Simulation summary

Calculations on ordered MgSe$_{0.5}$Te$_{0.5}$(11$\bar{2}$0) (R3m) (thickness t = 6.6 Å) with r2SCAN yield an ionization potential of 5.93 eV.
With LDA, we obtain for the (010) surface of Mg2CdSe3 (Cc) (12.7 Å film) a calculated smallest direct gap of 2.120 eV.
With MS-PBEl, we obtain for ordered Hf$_{0.5}$Zr$_{0.5}$As$_{0.5}$P$_{0.5}$ (P$\bar{3}$m1) a density of states within about 0.4 eV of the Fermi level of 0.261 states/eV per atom.
With optB86b-vdW, we obtain for Cd$_2$P$_3$I(010) (C2/c) (thickness t = 4.6 Å) an electron affinity of 4.24 eV.
With r2SCAN, we obtain for ordered ZrTe$_{0.5}$Se$_{0.5}$ (Amm2) a density of 7.296 g/cm³, a mean distance to the nearest neighbour of 2.790 Å, a lattice constant a of 7.632 Å, a lattice constant b of 11.01 Å, a lattice constant c of 6.323 Å and a mean distance from Te to its 6 nearest neighbours of 2.906 Å.
With HSE06, we obtain for Ir$_4$CuAl$_3$ (Fmmm) a calculated band gap of 0.00 eV.
Calculations on Zr$_2$AuGe$_2$ (P4/mbm) with HISS yield a calculated band gap of 0.00 eV.
Calculations on InAl$_2$NAs$_2$(010) (Cm) (thickness t = 5.6 Å) with r2SCAN yield a mean distance to the nearest neighbour of 2.107 Å, a distance between the film's outermost nuclei of 4.667 Å and a shortest distance between two atoms of 1.794 Å.
With HSE06, we obtain for a neutral Al-on-In antisite (site 1 of 2) in In2Ga2Al3N7 (Cm) (28-atom cell, from the pure elements) a formation energy of -3.23 eV.
Calculations on the (100) surface of WCoNi2 (I4/mmm) (7.0 Å film) with PBEsol yield a density of states within about 0.2 eV of the Fermi level of 1.169 states/eV per atom.
Calculations on a neutral Zn interstitial in Ba2SrZn (P4/mmm) (32-atom cell, from the pure elements) with r2SCAN+SOC (remark: doubtful: it includes the strain energy of another functional's geometry) yield a formation energy of -0.10 eV.
With vdW-DF3-opt1, we obtain for Ti$_3$AuAl$_2$(110) (P4/mmm) (thickness t = 8.0 Å) a density of states within about 0.2 eV of the Fermi level of 1.262 states/eV per atom.